First-principles data

- TiBi2S6 [No. 43], under biaxial strain of +0.75% in the (001) plane: PW91 calculated smallest valence-to-conduction band gap at the same k-point 1.153 eV
- CdHgSTe [No. 156], ε_biax = +1.6% in the (0001) plane, all other strains zero: HSE06 calculated energy band gap 0.00 eV
- K3Sb [P63/mmc], +2% biaxial strain in the (0001) plane, other dimensions held: PBEsol (remark: without LO-TO splitting) highest optical phonon frequency at Γ 130 cm-1
- In7P5As2 [No. 160]: GFN1-xTB (tight binding) average volume per atom 27.0 Å3/atom